Simulation summary

- the reaction Al(N(CH3)2)F* → AlF* + N(CH3)2* on Al-terminated Al3Ta(110): harmonic transition-state theory on optB88-vdW//rev-vdW-DF2 (remark: the same calculation in rev-vdW-DF2 missed its lab check on barriers) log10(k_1/s⁻¹), forward step, T = 200 °C 1.5, log10(k_1/s⁻¹), forward step, T = 300 °C 3.5, log10(k_1/s⁻¹), forward step, T = 400 °C 5.0, lg(k_rev/s⁻¹) at 300 °C, site-normalised, unit coverages 8.6
- the reaction cyclo[C(CH2CH3)(SiCl3)CHCHCHCH]* → (EtCp)* + SiCl3* on Si-terminated NiSi2(111): harmonic transition-state theory on rev-vdW-DF2 (remark: this method missed its lab check on barriers) log10(k_1/s⁻¹), forward step, T = 200 °C -0.3, log10(k_1/s⁻¹), forward step, T = 300 °C 2.4, log10(k_1/s⁻¹), forward step, T = 400 °C 4.3, lg(k_rev/s⁻¹) at 300 °C, site-normalised, unit coverages -7.0, log10 of the reaction probability per gas-surface collision at 300 °C -9.0